Computed values

[PET-MAD-S 1.6 (machine-learned potential)] Rb2InBiBr4Cl2 in P1: modulus of rigidity (Hill average) = 4.56 GPa, Hill-averaged Young's modulus = 12.16 GPa, maximum zone-centre vibrational frequency of the computational cell = 216.9 cm-1, enthalpy of mixing ΔH_mix from the R3 end members Rb2InBiCl6 and Rb2InBiBr6 = 0.356 meV per atom, Poisson's ratio (Hill) = 0.335, aggregate compressional wave velocity VP = 2.172 km s⁻¹
[PET-OMAD-S (machine-learned potential)] Ga4PAs3 in P-4m2: modulus of rigidity (Hill average) = 38.39 GPa, Hill-averaged Young's modulus = 96.71 GPa, elastic constant C11 = 126.9 GPa, elastic constant C12 = 24.86 GPa, elastic constant C13 = 49.57 GPa, elastic constant C33 = 101.6 GPa
[GGA-PBEsol] Nb4As3P in C2: modulus of rigidity (Hill average) = 102.8 GPa, Hill-averaged Young's modulus = 260.0 GPa, maximum zone-centre vibrational frequency of the computational cell = 354.6 cm-1, enthalpy of mixing ΔH_mix from the I41md end members NbAs and NbP = 10.57 meV per atom, Poisson's ratio (Hill) = 0.264, aggregate compressional wave velocity VP = 6.424 km s⁻¹
[PET-MAD-S 1.6 (machine-learned potential)] CaNb2O6 in C2/m: modulus of rigidity (Hill average) = 47.74 GPa, Hill-averaged Young's modulus = 123.1 GPa, Poisson's ratio (Hill) = 0.289, aggregate compressional wave velocity VP = 6.105 km s⁻¹, transverse wave speed cT in a polycrystalline solid = 3.323 km s⁻¹, Debye temperature ΘD from the average sound velocity = 460.8 K
[PET-OMat-S (machine-learned potential)] MgCuPd2 in P4/mmm: modulus of rigidity (Hill average) = 38.17 GPa, Hill-averaged Young's modulus = 103.4 GPa, elastic constant C11 = 201.5 GPa, elastic constant C12 = 55.58 GPa, elastic constant C13 = 113.8 GPa, elastic constant C33 = 117.9 GPa
[PET-MAD-S 1.6 (machine-learned potential)] Cs3K3TeS2Se3 in R3: modulus of rigidity (Hill average) = 7.64 GPa, Hill-averaged Young's modulus = 19.51 GPa, elastic constant C11 = 26.01 GPa, elastic constant C12 = 13.60 GPa, elastic constant C13 = 8.03 GPa, elastic constant C33 = 22.01 GPa
[GGA-PBEsol] Ba2HgP2 in I4/mmm: modulus of rigidity (Hill average) = 9.92 GPa, Hill-averaged Young's modulus = 26.79 GPa, elastic constant C11 = 62.71 GPa, elastic constant C12 = 27.72 GPa, elastic constant C13 = 3.93 GPa, elastic constant C33 = 72.32 GPa
[GGA-PBEsol] K4CdBi2 in R-3m: modulus of rigidity (Hill average) = 5.30 GPa, Hill-averaged Young's modulus = 13.86 GPa, elastic constant C11 = 22.05 GPa, elastic constant C12 = 6.76 GPa, elastic constant C13 = 5.65 GPa